Computed values

* AbC–BaaB-stacked antiparallel van der Waals heterobilayer of GaSe-type AlSe on PtSe<sub>2</sub>, sites lettered from the bottom, anions in capitals, strained to a common lattice: HSE06 on r2SCAN+rVV10 geometries (remark: not checked against measurements) valence band maximum relative to the vacuum above (at 0.24 of the way from Γ to K) -5.883 eV, share of the valence band maximum on layer 1 from the bottom 64 %, share of the valence band maximum on layer 2 from the bottom 36 %, conduction band minimum relative to the vacuum above (at 0.44 of the way from Γ to M) -4.057 eV, share of the conduction band minimum on layer 1 from the bottom 97 %, share of the conduction band minimum on layer 2 from the bottom 3 %
* NbSi<sub>2</sub> in P6<sub>2</sub>22, no. 180, vacancy-mediated migration of Y, on Nb's site, paired with a vacancy of Nb: RPBE on r2SCAN geometries (remark: not checked against measurements; an upper bound; activation energies built on it missed their lab check) migration barrier (along [001]) 4.52 eV, upper bound on the migration barrier (in all three dimensions) 4.74 eV, top of the highest hop in which the guest moves (above the lowest guest-vacancy pair) 3.98 eV
* monoclinic ZrO<sub>2</sub>, Ge<sub>Zr</sub>–Ge<sub>Zr</sub> pair, in its lowest form at each charge: DD-r2SCAN (remark: its two charges lie on unlike sites or axes; not checked against measurements) transition level above valence band (+1/0) 1.17 eV, pressure coefficient of the transition level's height above the valence band (+1/0) 15 meV/GPa, pressure coefficient of the transition level's depth below the conduction band (+1/0) -13 meV/GPa
* Al<sub>2</sub>O<sub>3</sub> film on the Si(001) substrate, O atom (bonded to 2 Al at 1.69 to 1.71 Å with an angle of 121°; 3.2 Å from the defect's centre; 2.4 Å into the amorphous Al2O3 from the interface) at a Si dangling bond (backed by two Si and one O) (charge 0; spin moment 1 μB; 0.6 Å into the Si from the interface) in a stack: r2SCAN ΔSCF on HSE06 geometries (remark: atoms' shifts narrowly missed their lab check; one small model of the interface; the mean of any spin-split line) core-level O 1s binding-energy shift (relative to the same atom without the defect) -0.09 eV
* Re(0001) with its terrace covered by 3.8 Cl per nm², etch step *ReCl2 + *Cl → ReCl3(g) (the Re is an adatom, and takes Cl from the terrace), 1.05 nm² cell: r2SCAN+rVV10 (remark: not checked against measurements) reaction energy (to the adsorbed products, before desorption) 0.87 eV
* hydroxylated wurtzite ZnO(0001), with 5.6 bridging OH per nm², surface O atom (bonded to H and Zn, and to C of the adsorbate; donating an H bond to O; 0.7 Å above the adsorbate-free surface's top heavy atom) beside intact adsorbed C2H4, coverage 0.92 per nm²: r2SCAN ΔSCF on r2SCAN+rVV10 geometries (remark: the slab has an unscreened polarization field; a bond of the surface opens) final-state (screening) part of the O 1s shift (relative to the substrate's own line) 1.25 eV
* interstitial O near the interface of SiO2 on Si(110), 0.5 Å into the Si from interface 2, bonded to 2 Si at charge 0: HISS (remark: one site in one model; shallow levels aren't counted) stable charge across the gap of Si 0.00 e
* C in Fd-3m, no. 227, Al<sub>C</sub>–O<sub>C</sub> pair, charge 0, spin 1/2, about Cs symmetry: r2SCAN on HSE06 geometries net spin on all the Al atoms 0.01 electrons, net spin on all the C atoms 0.91 electrons, net spin on all the O atoms 0.09 electrons
* gaseous GaMe2(SiCl3), name: dimethyl(trichlorosilyl)gallium: binary-encounter-Bethe (BEB) theory on G0W0 levels//ωB97X-D3(BJ) (remark: not checked against measurements) electron energy at the peak of the ionization cross section 69 eV
* MoN in Pnma, no. 62, helium trapped by the molybdenum vacancy: RPBE on rescaled r2SCAN geometries (remark: not checked against measurements) log10 of the vacancies per host atom needed to trap half of the He (100 °C) -45.2, log10 of the vacancies per host atom needed to trap half of the He (400 °C) -25.4, log10 of the vacancies per host atom needed to trap half of the He (800 °C) -16.2
* clean GaAs(110) (ε<sub>∥</sub> = −3.0%), reaction PH3(g) → PH2* + H* (dissociative adsorption; PH2 goes to the Ga atom and H to the As atom) at two bonded surface atoms (bare Ga and bare As), 1.27 nm² cell: transition-state theory on ωB97M-V//r2SCAN+rVV10 (remark: r2SCAN+rVV10 missed its lab check on barriers) log10 of the rate of crossing the barrier in s⁻¹ (from the gas at 1 Torr, per free site, 400 °C) -5.3, log10 of the rate of crossing the barrier in s⁻¹ (from the gas at 1 Torr, per free site, 550 °C) -3.8, log10 of the rate of crossing the barrier in s⁻¹ (from the gas at 1 Torr, per free site, 700 °C) -2.8, log10 of the rate constant of crossing the barrier in s⁻¹ (from the adsorbed state, 400 °C) -0.1, log10 of the rate constant of crossing the barrier in s⁻¹ (from the adsorbed state, 550 °C) 2.2, log10 of the rate constant of crossing the barrier in s⁻¹ (from the adsorbed state, 700 °C) 3.8
* OH-terminated α-cristobalite SiO<sub>2</sub>(101) with 4.9 OH nm⁻² as single silanols, reaction O-AlCl2* + H2O2 → O-AlCl(OOH)* + HCl (co-reactant's ligand exchange; following O-H* + AlCl3 → O-AlCl2* + HCl; the grafted Al is bonded to one O and one OH of the surface), 1.63 nm² cell: RPBE//r2SCAN+rVV10 (remark: r2SCAN+rVV10 missed its lab check on barriers; a higher saddle may lie on the way) activation barrier (from the adsorbed state) 1.31 eV, transition-state energy (relative to the separated reactants) 0.87 eV, reverse barrier (from the adsorbed products) 0.68 eV
* initially bare Rh(111), after adsorbing 5.4 O per nm², 0.75 nm² cell: r2SCAN+rVV10 (remark: r2SCAN+rVV10's magnetism here may be an artefact) number of broken back bonds in the cell 0
* gas-phase dissociative electron attachment e⁻ + SbMe2(OiPr) → SbMe(OiPr) + CH3⁻: r2SCAN-D4//ωB97X-D3(BJ) (remark: not checked against measurements) thermochemical threshold energy at 0 K 2.41 eV
* amorphous Ga2O3, Ga atom (with a share of the trapped electrons; neighbours O at 1.90, 1.90 and 1.94 Å; H at 2.13 Å; nearest metal Ga at 2.41 Å; 1.68 Å from the defect) at an O vacancy holding one H (charge -1; as H on metal; the missing O was bonded to 3 Ga; nearest metals Ga at 1.7 Å, Ga at 1.7 Å, Ga at 2.0 Å, Ga at 3.3 Å and Ga at 3.3 Å): DFT-r2SCAN (remark: a learned potential made the glass; metals trap two of the electrons) gain of s electrons in the atom's sphere (relative to the same atom without the defect) 0.09
* bare hexagonal La2O3(0001), band of the antisymmetric deformation of CH3 bonded to Si (6 modes per cell) at the reacting site after the step SiMe3(NMe2) → SiMe3* + NMe2*, 1.2 nm² cell: DFT-PBEsol (remark: such values missed their lab check in r2SCAN+rVV10; the product may have lower forms) harmonic wavenumber (intensity-weighted mean) 1386 cm-1